First-principles data

| Crystal | Symmetry | Case | Theory | B–host binding energy for a single guest atom [eV] | Relaxation volume Ω_rel of an interstitial boron atom [Å^3] | Total magnetic moment of the cell with one extra B atom relative to the pristine cell [Bohr magnetons] |
|---|---|---|---|---|---|---|
| β-zirconium monosilicide | - | point defect Bᵢ | r2SCAN meta-GGA | -1.69 | 8.0 | 0.00 |
| GaZr₄C₂ | Cmcm | point defect Bᵢ | r2SCAN meta-GGA | -1.14 | 7.2 | 0.00 |
| ruthenium trioxide | P6₃22 | point defect Bᵢ | r2SCAN meta-GGA | 6.89 | 5.1 | 0.00 |
| Zr₄N₃ | C2/m | point defect Bᵢ | r2SCAN meta-GGA | 1.28 | 5.3 | 0.00 |
| Ti4Ge3Si | P21/m | interstitial B | r2SCAN meta-GGA | -1.36 | 7.9 | 0.00 |
| PdGe₆₄ | R-3m | point defect Bᵢ | r2SCAN meta-GGA | -3.11 | 16.1 | 0.00 |
| Ca3Pt3Ga | Cmcm | interstitial B | r2SCAN meta-GGA | -0.93 | 14.0 | 0.00 |
| Hf₂Te₃ | R-3 | point defect Bᵢ | r2SCAN+rVV10 | -1.58 | 13.8 | 0.00 |
| Zr₄C₃N | R-3m | point defect Bᵢ | r2SCAN meta-GGA | -3.09 | 6.4 | 0.00 |
| Zr5Al3C | P63/mcm | interstitial B | r2SCAN meta-GGA | -0.13 | 5.1 | 0.00 |
| Rh2As | Pnma | interstitial B | DFT (PBEsol) | -0.67 | 14.9 | 0.00 |
| Lu2ZrO5 | Cmcm | interstitial B | r2SCAN meta-GGA | -3.78 | 6.2 | 1 |